Calculated properties

Crystal & Space group & Theory & Result \\
\hline
NaBiGeCl₆ & P4₂nm & r2SCAN+rVV10 & Ge–Cl nearest-neighbor distance 2.64 Å; Bi–Cl nearest-neighbor distance 2.71 Å; Na–Cl nearest-neighbor distance 2.74 Å \\
SrCa₃Pd & Pm3̄m & r2SCAN & Ca–Pd nearest-neighbor distance 2.88 Å; Sr–Ca nearest-neighbor distance 4.07 Å \\
Ca5PtAg4 & P4/mmm & r2SCAN & Ca–Pt nearest-neighbor distance 3.04 Å; Ca–Ag nearest-neighbor distance 3.17 Å \\
Ag₃Al₇ & P1̄ & r2SCAN & shortest Al–Al distance 2.76 Å; Ag–Al nearest-neighbor distance 2.78 Å \\
Ti₂NiPt & Pmmn & r2SCAN & Ti–Ni nearest-neighbor distance 2.45 Å; Ti–Pt nearest-neighbor distance 2.61 Å \\
LaRhO₃ & Cmcm & r2SCAN & Rh–O nearest-neighbor distance 2.05 Å; La–O nearest-neighbor distance 2.39 Å \\
FrBr & Fm-3m & r2SCAN+rVV10 & Fr–Br nearest-neighbor distance 3.68 Å \\
LaAg₂Ga₂ & I4/mmm & r2SCAN & shortest Ga–Ga distance 2.44 Å; Ag–Ga nearest-neighbor distance 2.64 Å; La–Ga nearest-neighbor distance 3.40 Å \\